formula	symmetry	theory	result
SrMo6Te8	R-3	r2SCAN+rVV10	average Bader volume of Sr 19.9 Å³; average Bader volume of Mo 15.5 Å³; average Bader volume of Te 33.8 Å³
orthorhombic CoGe2	No. 58	r2SCAN	Ge quadrupolar coupling constant CQ (absolute value) 81.7 MHz; highest Ge NQR frequency 13.2 MHz
monoclinic PtLa6As2Se3	No. 12	r2SCAN+rVV10	average partial charge on lanthanum by Bader partitioning 1.61 e; average partial charge on platinum by Bader partitioning -1.87 e; average partial charge on arsenic by Bader partitioning -1.77 e; average partial charge on selenium by Bader partitioning -1.42 e
Cs2LiVF6	C2/m	r2SCAN+U	effective mass of electrons along the crystallographic c axis 35 m₀
cubic Sc3SeS3	No. 214	r2SCAN	stiffness coefficient c11 153 GPa; stiffness coefficient c12 27.8 GPa; stiffness coefficient c44 35.2 GPa
Sr3RhIn3Sn2	P-62m	r2SCAN	density of states at the Fermi energy 0.70 per eV per atom
cubic InLaB12	No. 225	r2SCAN	incompressibility 153 GPa
monoclinic Ag2PtCa8	No. 12	r2SCAN	absorption cross section per particle volume (C_abs/V) for a small sphere immersed in water, 400 to 700 nm 52 μm²/μm³; absorption cross section per particle volume (C_abs/V) for a small sphere immersed in water, 700 to 1350 nm 7.1 μm²/μm³
tetragonal SnMgN2	No. 122	r2SCAN	principal EFG component Vzz at the Mg site 0.30 ×10²¹ V/m²; Mg quadrupolar asymmetry parameter ηQ 0.00; Mg quadrupolar coupling constant CQ (absolute value) 1.43 MHz; highest Mg NQR frequency 0.430 MHz; principal EFG component Vzz at the Sn site -1.44 ×10²¹ V/m²; Sn quadrupolar asymmetry parameter ηQ 0.00
orthorhombic Ga5AgMg6	No. 65	r2SCAN	principal EFG component Vzz at the Ag site 2.20 ×10²¹ V/m²; Ag quadrupolar asymmetry parameter ηQ 0.56
La5Zn2Al	I4/mcm	r2SCAN	average partial charge on lanthanum by Bader partitioning 0.86 e; average partial charge on zinc by Bader partitioning -1.34 e; average partial charge on aluminum by Bader partitioning -1.62 e
rhombohedral Pt3Ni6La2Ca	No. 166	r2SCAN	average Bader volume of Ca 12.3 Å³; average Bader volume of La 19.8 Å³; average Bader volume of Ni 13.7 Å³; average Bader volume of Pt 20.3 Å³